First-principles data

DFT-r2SCAN predicts that Pt2NiIn in P4/mmm has a CIELAB lightness L* of 84, a redness (a*) of 1, a colour coordinate b* of 1 and a C*ab of 2.